First-principles data

We ran HSE on a bismuth dopant on a phosphorus site (Bi_P) in zinc blende gallium phosphide [F-43m, #216] (1 in 16) (remark: doubtful: it includes the strain energy of another functional's geometry) and found that its energy of substitution is 1.72 eV.
When a two-dimensional (2D) nanosheet of monoclinic AgCrO3F [C2/m, #12] (1 layer) is calculated with HSEsol, the ionisation energy is 8.32 eV.
When Ti5V7 [P-3m1] is calculated with GGA-PBEsol, the bulk modulus is 151 GPa.
We ran GGA-PBEsol on a bismuth dopant on a zirconium site (Bi_Zr) (site 2 of 2) in hexagonal Zr4GaN2S [P-6m2, #187] (1 in 16) and found that its density of states within about 0.4 eV of the Fermi energy is 0.380 states/eV per atom.
When the (010) face of monoclinic CuIn2Se3Cl [Cm, #8] (10.2 Å film) is calculated with r²SCAN, the surface energy γ is 0.42 J/m^2.
We ran GGA-PBEsol on tetragonal Rb2K2Mg4Bi3Sb [I4mm, #107] (remark: doubtful) and found that its directional harmonic mean hole mass ⟨1/mh*⟩⁻¹ is 0.435 m0.
When Mn substituting for Fe in FePd2Ni5 [Pbam] (1 in 4) is calculated with r²SCAN, the density of states within about 0.4 eV of the Fermi energy is 0.875 states/eV per atom, the spin polarisation in the vicinity of the Fermi level is -66.64 %, the net spin magnetisation per cell is 30.36 μB and the largest single-site spin moment (m_max) is 3.750 μB.
We ran HSE on cubic MgTeO4 [F-43m, #216] and found that its calculated band gap is 4.72 eV.
When a neutral Pd vacancy in HfPd2P2 [P-3m1] (30-atom cell, from the pure elements) is calculated with HSE (remark: doubtful: it includes the strain energy of another functional's geometry), the defect formation enthalpy ΔHf is 1.42 eV.
When monoclinic Ta5WC6 [C2/m, #12] is calculated with GGA-PBEsol, the density of states within about 0.4 eV of the Fermi energy is 0.354 states/eV per atom.
When the (100) face of orthorhombic ordered Hg0.4Zn0.6Se [Imm2, #44] (8.2 Å film) is calculated with HSE, the average nearest-neighbor distance is 2.458 Å, the distance between the top and bottom atomic planes of the slab is 6.823 Å and the shortest interatomic distance d_min is 2.400 Å.
When a neutral magnesium monovacancy (V_Mg) (site 1 of 3) in monoclinic Mg3Cd2Zn2O7 [Cm, #8] (42-atom cell) is calculated with r²SCAN, the net spin magnetisation per cell is 2 μB and the largest single-site spin moment (m_max) is 0.421 μB.